Sr3SiO (Pnma), holes; r2SCAN with spin–orbit coupling (remark: The undoped crystal's own electrons and holes change the coefficient by 10 μV/K or more up to 10¹⁸ per cm³ at 600 K and up to 10¹⁹ at 900 K, and the second set's often at heavier doping and lower temperature too. Those values hang on the gap, and on giving electrons and holes the same relaxation time. r2SCAN usually makes a gap too narrow. HSE06 gives these bands a gap of 0.71 eV); Seebeck coefficient at 900 K (doping 1e+18 per cm³): 88 μV/K; Seebeck coefficient at 900 K (doping 1e+19 per cm³): 351 μV/K; Seebeck coefficient at 900 K (doping 1e+20 per cm³): 218 μV/K; Seebeck coefficient at 900 K (doping 1e+21 per cm³): 71 μV/K
triclinic BaO8Si3Zn (P-1, #2); r²SCAN; energy of formation: -2.9 eV/atom
trigonal Ba3HfO9Sn2 (P-3m1, #164), conduction-band electrons; HSE06 with spin–orbit coupling; highest power factor over relaxation time (300 K): 2.3 ×10¹⁰ W/(m K² s); highest power factor over relaxation time (600 K): 6.4 ×10¹⁰ W/(m K² s); highest power factor over relaxation time (900 K): 11 ×10¹⁰ W/(m K² s)
cubic PRhSe (P213, #198); r²SCAN; band gap's slope at 300 K: -0.39 meV/K; band gap's zero point shift: -86 meV; band gap's shift at 300 K: -157 meV; band gap's change from 0 to 300 K: -71 meV; mean electronic permittivity: 17.40
tetragonal Fe2Nd2O3Se2 (I4/mmm, #139), at 300 K; r²SCAN; lattice thermal conductivity within one 100 nm grain (a): 4.8 W/(m K); lattice thermal conductivity within one 100 nm grain (b): 4.8 W/(m K); lattice thermal conductivity within one 100 nm grain (c): 0.91 W/(m K)
triclinic CdGe2O5 (P-1, #2); r²SCAN; rms displacement along one axis at 298 K (Cd): 0.089 Å; rms displacement along one axis at 298 K (Ge): 0.060 Å; rms displacement along one axis at 298 K (O): 0.081 Å
LaIr2 (Fd-3m); r²SCAN; phonon-limited resistivity at 300 K: 54 μΩ cm
LaMoO4Br (Pc); HSE06; electronic permittivity: 4.17; refractive index: 2.04; birefringence: 0.030; reflectance below the gap: 0.117; electronic polarisability: 14.4 Å³ per formula unit